Mo-doped ZnO (P63mc, 2.78% of Zn sites substituted, 1.2×10²¹ cm⁻³), periodic array of neutral dopants, at the undoped r2SCAN lattice, site symmetry 3m, no spin-orbit coupling | LAK on r2SCAN geometries (remark: not checked against measurements) | mean energy of the lowest majority-spin Mo d level in the conduction band (above the valence band edge) 3.16 eV | bottom of the lowest majority-spin Mo d level in the conduction band (above the valence band edge) 2.98 eV | top of the lowest majority-spin Mo d level in the conduction band (above the valence band edge) 3.34 eV | fractional occupation of the lowest-energy majority-spin Mo d level in the CB 4.0 % | share on Mo of the lowest majority-spin Mo d level in the conduction band 56 %